{"formula": "a-InGaZnO4 (cooling rate 270 K/ps)", "case": "Ga atom (bonded to 4 O; 3.00 Å from the defect) at an O vacancy (charge +2; the missing O was bonded to 1 Ga and 2 Zn; nearest metals Ga at 2.0 Å, Ga at 3.0 Å, Zn at 3.0 Å, Zn at 3.0 Å and Ga at 3.1 Å)", "xc": "HSE06 on r2SCAN geometries", "remark": "such values missed their lab check; a learned potential made the glass; includes a lasting rearrangement of the glass", "⁷¹Ga quadrupolar coupling constant C_Q [MHz]": 17.3}
{"formula": "amorphous InGaZnO_x (In/Ga/Zn molar ratio 1/3/2)", "case": "Ga atom (bonded to 4 O; 3.87 Å from the defect) at an O vacancy holding one H (charge -1; as H on metal; the missing O was bonded to 3 Ga; nearest metals Ga at 1.4 Å, In at 2.1 Å, Zn at 2.4 Å, Ga at 3.3 Å and Ga at 3.4 Å)", "xc": "LAK on r2SCAN geometries", "remark": "such values missed their lab check; a learned potential made the glass; metals trap two of the electrons, and in HSE06 such forms are almost never as stable as charge +1", "⁷¹Ga quadrupolar coupling constant C_Q [MHz]": 10.9}
{"formula": "a-InGaO (In:Ga = 1:1)", "case": "Ga atom (bonded to 4 O at 1.81 to 1.92 Å), pristine, quenched model 4", "xc": "LAK on r2SCAN geometries", "remark": "such values missed their lab check; a learned potential made the glass", "⁷¹Ga quadrupolar coupling constant C_Q [MHz]": 21.2}
{"formula": "a-GaZnO (Ga:Zn = 1:5)", "case": "Ga atom (with a share of the trapped electrons; neighbours O at 1.89, 1.90 and 1.96 Å; nearest metal Zn at 2.52 Å; 1.57 Å from the defect) at an O vacancy (charge 0; the missing O was bonded to 1 Ga and 2 Zn; nearest metals Ga at 1.6 Å, Zn at 1.7 Å, Zn at 2.4 Å, Zn at 2.8 Å and Zn at 2.8 Å)", "xc": "LAK on r2SCAN geometries", "remark": "such values missed their lab check; a learned potential made the glass", "⁷¹Ga quadrupolar coupling constant C_Q [MHz]": -18.7, "η (EFG)": 0.38}
{"formula": "amorphous InGaZnO_x (In/Ga/Zn molar ratio 2/2/1)", "case": "Ga atom (bonded to 5 O at 1.84 to 2.05 Å), pristine, quenched model 1", "xc": "LAK on r2SCAN geometries", "remark": "such values missed their lab check; a learned potential made the glass", "⁷¹Ga quadrupolar coupling constant C_Q [MHz]": -28.6}
{"formula": "amorphous Ga2O3", "case": "Ga atom (neighbours O at 1.83, 1.88 and 1.88 Å; H at 1.52 Å; nearest metal Ga at 3.03 Å; 1.52 Å from the defect) at interstitial H (charge -1; as H on metal; nearest metals Ga at 1.5 Å, Ga at 2.9 Å, Ga at 2.9 Å, Ga at 3.0 Å and Ga at 3.0 Å)", "xc": "HSE06 on r2SCAN geometries", "remark": "such values missed their lab check; a learned potential made the glass; usually not the lowest form at this charge; includes a lasting rearrangement of the glass", "⁷¹Ga quadrupolar coupling constant C_Q [MHz]": -29.6, "η (EFG)": 0.10}
{"formula": "amorphous Ga-Zn oxide (Ga:Zn = 2:1)", "case": "Ga atom (bonded to 4 O; 3.48 Å from the defect) at an O vacancy (charge +2; the missing O was bonded to 3 Ga; nearest metals Ga at 2.0 Å, Ga at 2.2 Å, Ga at 2.4 Å, Zn at 3.1 Å and Ga at 3.1 Å)", "xc": "r²SCAN", "remark": "such values missed their lab check; a learned potential made the glass", "⁷¹Ga quadrupolar coupling constant C_Q [MHz]": 16.8, "η (EFG)": 0.41}
{"formula": "amorphous InGaZnO_x (In/Ga/Zn molar ratio 1/1/2)", "case": "Ga atom (bonded to 4 O; 2.87 Å from the defect) at an O vacancy holding one H (charge -1; as H on metal; the missing O was bonded to 1 In, 1 Ga and 2 Zn; nearest metals Zn at 1.9 Å, Zn at 1.9 Å, In at 2.5 Å, Ga at 2.9 Å and In at 3.4 Å)", "xc": "r²SCAN", "remark": "such values missed their lab check; a learned potential made the glass; it may ionize in a larger cell; metals trap two of the electrons, and in HSE06 such forms are almost never as stable as charge +1; includes a lasting rearrangement of the glass", "⁷¹Ga quadrupolar coupling constant C_Q [MHz]": 32.6, "η (EFG)": 0.17}